transition-state theory on r²SCAN+rVV10 gives the reaction C5H9O2* → C5H9O* + O* at a full inhibitor layer of pivalic acid (bound by tBuCOOH → C5H9O2* + ½ H2; 3.8 per nm²) on bare Ru(0001) (1.57 nm² cell) (remark: this method missed its lab check on layers' densities and losses; faster ways of decomposing weren't searched; the loss may only thin the layer; the product can fall back, so it assumes a further step that takes 1 s; the products may lie far above their lowest places) a log10 of the net rate per site in s⁻¹ at 150 °C, for this reaction in the absence of competing ones of -5.3, a log10 of the net rate per site in s⁻¹ at 250 °C, for this reaction in the absence of competing ones of -4.3, a log10 of the net rate per site in s⁻¹ at 350 °C, for this reaction in the absence of competing ones of -3.6 and a log10 of the net rate per site in s⁻¹ at 450 °C, for this reaction in the absence of competing ones of -3.1. r²SCAN on HSE06 geometries gives the complex formed by the Zn vacancy and Si on the Zn site in ZnO (zinc monoxide) (charge +2, spin 1, about Cs symmetry, nucleus: O with 4 Zn at 1.95 to 1.99 Å, 3.02 Å from the atom with the most spin, mean of 2 alike) (remark: in a test radical the isotropic part was over 25% off the all-electron value) an isotropic part of the ¹⁷O hyperfine tensor of -3.16 MHz and an anisotropic part b of the ¹⁷O hyperfine interaction (A∥ = a$_{iso}$ + 2b) of -4.33 MHz. LAK + defect scattering theory gives the Si vacancy in ZrSi$_{2}$ (zirconium disilicide) in Cmcm (4c silicon site, first neighbor another silicon atom 2.60 Å away) (remark: not checked against measurements) a Δρ$_{0}$,avg/c in the dilute limit of 45.7 μΩ cm per at.%. optB88-vdW//rev-vdW-DF2 predicts that MoF6 adsorbed on Si-terminated Mo5Si3(110) (remark: the same calculation in rev-vdW-DF2 missed its lab check) has an E$_{ads}$ (negative if bound) of -1.74 eV and a reaction energy of formation from solid molybdenum, gaseous HF and gaseous H$_{2}$ of -3.62 eV. r²SCAN on r²SCAN+rVV10 geometries gives a surface W atom (bonded to H and 10 W, and to 2 C of the adsorbate; 0.1 Å above the adsorbate-free surface's top heavy atom; one of 2 alike) beside reacted AlEt3 (split into C2H5Al (on W) and 2 × C2H5 (on W)) on bare W(110) surface (θ = 0.88 nm⁻²) (remark: other products may be lower) a Bader charge on W in the ground state of 0.20 e and a Bader charge of W with the core hole (hole charge included) of -0.37 e. rev-vdW-DF2 predicts that Al(C$_{2}$H$_{5}$)Cl on the Al-terminated (110) surface of Al$_{3}$Ta has a d_Al–Cl of the adsorbed species of 2.36 Å. PBEsol (partly with r²SCAN force constants) + T-matrix and Boltzmann transport gives Cr on B's site in zinc-blende BP in F-43m (neutral, 3 unpaired electrons, 1e20 defects/cm³) (remark: the same calculation in r2SCAN missed its lab check; leaves out scattering by the defect's spin or reorientation; rough, as its electronic state depends on the k-points; sensitive to a small gap between the defect's levels) an average phonon-defect scattering rate at 1.5 THz of 18 ns⁻¹, an average phonon-defect scattering rate at 2 THz of 1200 ns⁻¹, an average phonon-defect scattering rate at 3 THz of 41 ns⁻¹, an average phonon-defect scattering rate at 4 THz of 170 ns⁻¹, an average phonon-defect scattering rate at 6 THz of 200 ns⁻¹ and an average phonon-defect scattering rate at 8 THz of 160 ns⁻¹. r²SCAN predicts that wurtzite AlN with B on 16.7% of the cation sites, with the dopants filling adjacent basal planes in turn (stress-free, Al40B8N48 cell) (remark: the same calculation in r2SCAN+rVV10 missed its lab check) has a basal-plane high-frequency permittivity ε$_{∞}$,11, 3 ∥ c of 4.29 and an electronic contribution-only relative permittivity ε$_{∞}$,33, 3 ∥ c of 4.42. RPBE on rescaled rev-vdW-DF2 geometries predicts that the O_Ir defect 4.4 Å beneath the Al/Ir-terminated (110) surface of IrAl (off-site relaxation of O) (remark: the same calculation in rev-vdW-DF2 missed its lab check on pure metals) has an E$_{f}$(O_Ir) referenced to H$_{2}$O(g) − H$_{2}$(g) and solid Ir of 2.78 eV. scalar-relativistic r²SCAN predicts that the Cl–Hf pair (neutral atoms, isolated) (lowest state found, V(r)/(Z_1Z_2e²/4πε_0r)) (remark: not checked against measurements; lacks spin-orbit coupling, which matters here) has a screening function of the repulsive pair potential at 1 Å of 0.00732, a screening function of the repulsive pair potential at 1.1 Å of 0.00520, a screening function of the repulsive pair potential at 1.2 Å of 0.00370, a screening function of the repulsive pair potential at 1.3 Å of 0.00254, a screening function of the repulsive pair potential at 1.4 Å of 0.00167 and a screening function of the repulsive pair potential at 1.5 Å of 0.00102. r²SCAN gives a Ga atom (with a share of the trapped electrons; neighbours O at 1.86, 1.87 and 1.94 Å; nearest metal In at 2.76 Å; 1.69 Å from the defect) at an O vacancy (charge 0; the missing O was bonded to 2 In and 2 Ga; nearest metals Ga at 1.7 Å, In at 1.8 Å, In at 2.4 Å, Ga at 2.5 Å and In at 3.3 Å) in low-density amorphous structure of InGaZnO$_{4}$ at 5.53 grams per cubic centimetre (remark: not checked against measurements; a learned potential made the glass; with the core hole its sign may differ) a Ga 1s BE shift (initial state only) vs. mean Ga BE of the defect-free film of 0.20 eV and a Ga 1s binding energy shift in the initial-state approximation, relative to the same atom without the defect of -0.05 eV. ωB97M-V/C-PCM//B3LYP-D4 predicts that the aqueous cleavage of the Si-O bond of Si(OSiH3)F2-OSiH3 (a cluster model of SiO2) by OH⁻ (3 further explicit waters, etchant at 1 mol/L, associative path) (remark: this method missed its lab check; the change with temperature is unreliable) has a log10 k (Eyring, per bond, k in s⁻¹, 80 °C, 1 M etchant) of 3.4. r²SCAN with semicore states predicts that the 21 Ga atoms in amorphous In-Ga-Zn-O (In:Ga:Zn = 1:3:6) (quenched sample no. 3, free of defects) (remark: such values missed their lab check; a learned potential made the glass) has an avg. ⁷¹Ga QCC magnitude (C_Q, all sites) of 15.6 MHz and an average absolute ⁷¹Ga NQCC (C_Q) across the 19 sites bonded to 4 O atoms of 16.6 MHz. harmonic transition-state theory on rev-vdW-DF2 gives SiH$_{3}$Cl(ads) → SiH$_{2}$Cl(ads) + H(ads) on hexagonal MoSi$_{2}$(10$\bar{1}$1) (Si termination) (remark: this method missed its lab check on barriers; the saddle is mainly another motion than the bond's breaking; further bonds break past the saddle) a log10 k$_{f}$(200 °C) in s⁻¹ of 9.6, a log10 k$_{f}$(300 °C) in s⁻¹ of 10.0, a log10 k$_{f}$(400 °C) in s⁻¹ of 10.3 and a log10 of the reaction probability per gas-surface collision at 300 °C of -2.2. r²SCAN with semicore states gives a Zn atom (bonded to 4 O at 1.99 to 2.01 Å) in In-Zn-O in the amorphous phase (In:Zn at. ratio 1:3) (quenched sample no. 2, free of defects) (remark: such values missed their lab check; a learned potential made the glass) a ⁶⁷Zn quadrupole coupling constant (C_Q) of -13.8 MHz. HSE06 + Boltzmann transport with a constant mean free path predicts that Ca1 Pd1 Sn2 in Cmcm (r2SCAN-relaxed structure, a < c < b) (remark: not checked against measurements) has a transverse Lorentz-force magnetoresistance Δρ/ρ (mean over three axes, B × MFP = 100 T nm) of 1.8 %, a transverse Lorentz-force magnetoresistance Δρ/ρ (mean over three axes, B × MFP = 1000 T nm) of 38 %, an orbital contribution to the longitudinal magnetoresistance at Bλ = 100 T nm, averaged over x, y and z of 0.69 % and an orbital contribution to the longitudinal magnetoresistance at Bλ = 1000 T nm, averaged over x, y and z of 15 %. r²SCAN + spin-orbit coupling + Boltzmann transport with a constant mean free path gives 3R-tantalum carbosulfide (r2SCAN lattice parameters and atomic positions) (remark: not checked against measurements; without dispersion, so weakly bound layers or chains may lie too far apart) a transverse Lorentz-force magnetoresistance Δρ/ρ (mean over three axes, B × MFP = 100 T nm) of 1.6 %, a transverse Lorentz-force magnetoresistance Δρ/ρ (mean over three axes, B × MFP = 1000 T nm) of 55 %, an orbital contribution to the longitudinal magnetoresistance at Bλ = 100 T nm, averaged over x, y and z of 0.92 % and an orbital contribution to the longitudinal magnetoresistance at Bλ = 1000 T nm, averaged over x, y and z of 27 %. optB88-vdW//rev-vdW-DF2 predicts that CHCOH(ads) on Rh(111) (remark: the same calculation in rev-vdW-DF2 missed its lab check on binding energies) has a harmonic-oscillator adsorption free energy at 10 Pa, 200 °C of -2.00 eV, a harmonic-oscillator adsorption free energy at 10 Pa, 300 °C of -1.72 eV and a harmonic-oscillator adsorption free energy at 10 Pa, 400 °C of -1.45 eV. DD-PBE0 gives hydrogen interstitial (H_i) in a-In-Ga-Zn-O with In:Ga:Zn = 4:2:3 (remark: a learned potential made the glass; the activation energy is too high, to judge by measurements) a sample-to-sample σ of the long-range E$_{m}$ referenced to the deepest site, q = +1 of 0.20 eV. HSE06 ΔSCF gives a Hf atom (bonded to 5 O at 2.04 to 2.17 Å and 1 Si at 2.79 Å; 2.1 Å from the defect's centre; 1.2 Å into the monoclinic HfO2 from the interface) at an O vacancy (charge 0; 0.5 Å into the monoclinic HfO2 from the interface) in a stack of monoclinic-phase (001) HfO$_{2}$ on top of a-SiO$_{2}$ (remark: atoms' shifts narrowly missed their lab check; one small model of the interface; the frozen core made Hf's shifts 21% too large in test molecules) a Hf 4f BE shift vs. the same atom without the defect of -0.45 eV. PBE0-D3(BJ)//ωB97X-D3(BJ) gives gaseous RhF5 (name: rhodium pentafluoride) (remark: not checked against measurements) a first vertical ionization energy of 12.78 eV, an adiabatic ionization energy of 12.60 eV, a vertical electron affinity EA_v of 5.18 eV, an adiabatic electron affinity EA_ad of 5.63 eV and an E(neutral) − E(anion) at the anion's equilibrium geometry of 5.90 eV. PBE0-D3(BJ) gives the gas-phase reaction InMe2(OSiH3) → InMe(OSiH3) + Me (remark: not checked against measurements) a reaction enthalpy for bond cleavage at 298 K of 252.2 kJ/mol and a molar reaction entropy Δ_rS_m at 298 K and 1 bar of 151 J/(mol K). harmonic transition-state theory on rev-vdW-DF2 gives SiH$_{4}$* dissociation to SiH$_{3}$* + H* on Si-terminated PtSi(011) (cell axes ordered b < a < c) (remark: this method missed its lab check on barriers) a log10 k$_{f}$(200 °C) in s⁻¹ of 7.7, a log10 k$_{f}$(300 °C) in s⁻¹ of 8.3, a log10 k$_{f}$(400 °C) in s⁻¹ of 8.8, a log10(k$_{rev}$/s⁻¹) at 300 °C, per site at unit coverages of -1.8 and a log10 of the reaction probability per gas-surface collision at 300 °C of -3.6. HSE06 on r²SCAN geometries gives an In atom (bonded to 6 O at 2.08 to 2.32 Å) in In-Zn-O in the amorphous phase (In:Zn at. ratio 5:1) (quenched sample no. 2, free of defects) (remark: such values missed their lab check, which had only other elements; a learned potential made the glass) a C_Q (e²qQ/h) of ¹¹⁵In of -221 MHz. HISS + transition-state theory with r²SCAN prefactors gives a doubly H-occupied O vacancy in amorphous indium gallium zinc oxide (In:Ga:Zn = 5:1:3) (site average) (remark: a learned potential made the glass; not checked against measurements; a larger cell would probably lower r2SCAN's barrier at most sites) a decimal logarithm of the per-second rate of the lowest-barrier step from two metal-bonded H to H$_{2}$ at 100 °C, charge 0 of -4.6, a decimal logarithm of the per-second rate of the lowest-barrier step from two metal-bonded H to H$_{2}$ at 250 °C, charge 0 of 0.6 and a decimal logarithm of the per-second rate of the lowest-barrier step from two metal-bonded H to H$_{2}$ at 400 °C, charge 0 of 3.4. HSE06 gives an O vacancy (charge +1; the missing O was bonded to 2 In and 1 Ga; nearest metals Ga at 1.6 Å, In at 2.5 Å, In at 2.6 Å, Zn at 2.9 Å and Ga at 2.9 Å) in amorphous In-Ga-Zn-O (In:Ga:Zn = 2:3:1) (remark: not checked against measurements; a learned potential made the glass) a ΔE vs. the mean of the q+1 and q−1 charge states (state q never stable if ΔE > 0) of 0.71 eV. PBE0-D3(BJ) gives the gas-phase reaction Al(acnac)3 → Al(acnac)2 + acnac (acnac: 4-methylamino-3-penten-2-onato) (remark: not checked against measurements) a reaction enthalpy for bond cleavage at 298 K of 372.1 kJ/mol and a molar reaction entropy Δ_rS_m at 298 K and 1 bar of 247 J/(mol K). harmonic transition-state theory on optB88-vdW//rev-vdW-DF2 gives the reaction HCO* → CH* + O* on Co/Si-terminated CoSi(100) precovered with 13.7 Si per nm² (1.17 nm² cell) (remark: the same calculation in rev-vdW-DF2 missed its lab check on clean surfaces' barriers; the surface itself rearranges; the barrier may be far too high, as the path may not begin at the reactant's lowest pose) a log10 k$_{f}$(200 °C) in s⁻¹ of 1.1, a log10 k$_{f}$(300 °C) in s⁻¹ of 3.2 and a log10 k$_{f}$(400 °C) in s⁻¹ of 4.7. r²SCAN + Boltzmann transport with a constant mean free path gives Na2 Tl1 in C222$_{1}$ (r2SCAN-relaxed structure, a < c < b) (remark: this method missed its lab check; its Fermi surface is small, so slight doping could change this greatly) an ordinary Hall effect (OHE) coefficient in a weak a-axis magnetic field at 295 K (negative for electrons) of -8.22 ×10⁻¹⁰ m³/C, a weak-field ordinary Hall coefficient at 295 K with the magnetic field along the b axis of -102 ×10⁻¹⁰ m³/C, a weak-field ordinary Hall constant at 295 K for a c-axis field (positive if hole-like) of -126 ×10⁻¹⁰ m³/C and a directional mean of the ordinary Hall coefficient for ω$_{cτ}$ ≪ 1 at 295 K (R$_{H}$ < 0 for electrons) of -78.9 ×10⁻¹⁰ m³/C. HSE06 predicts that an O vacancy with added N near the interface of amorphous Al2O3 on amorphous InGaZn4O7 (1.9 Å into the amorphous Al2O3 from interface 1) (remark: one site in one model) has a net spin magnetic moment in charge state +1 of 0.00 μB, a nearest-neighbour distance of the N atom (N–O), q = +1 of 1.489 Å and an IAO atomic charge of N for the defect in charge state +1 of -0.75 e. harmonic transition-state theory on RPBE//rev-vdW-DF2 gives CH$_{3}$C(ads) → CH$_{3}$(ads) + C(ads) on Ir(111) a log10 k$_{f}$(200 °C) in s⁻¹ of -6.5, a log10 k$_{f}$(300 °C) in s⁻¹ of -3.0, a log10 k$_{f}$(400 °C) in s⁻¹ of -0.5 and a log10(k$_{rev}$/s⁻¹) at 300 °C, per site at unit coverages of 5.2. a collision-limit estimate on PBE0-D3(BJ) predicts that the gas-phase reaction Y(nacnac)3 → Y(nacnac)2 + nacnac (nacnac: N,N'-dimethyl-2,4-pentanediiminato) (remark: not checked against measurements; the functionals disagree widely) has a log10 of the upper limit to the high-pressure-limit rate constant (s⁻¹) at 200 °C of -25.5, a log10 of the upper limit to the high-pressure-limit rate constant (s⁻¹) at 300 °C of -17.3 and a log10 of the upper limit to the high-pressure-limit rate constant (s⁻¹) at 400 °C of -11.5.